DFT results

compound & symmetry & functional & remark & energy relative to the composition-weighted average of Ba$_3$MgAg$_2$ and Sr$_3$MgAg$_2$ in their P4/mmm forms [meV/atom] \\
\hline
Ba-Sr-Mg-Ag compound BaSr$_2$MgAg$_2$ & #107 & AM05 & doubtful: it includes the strain energy of another functional's geometry & 2.665 \\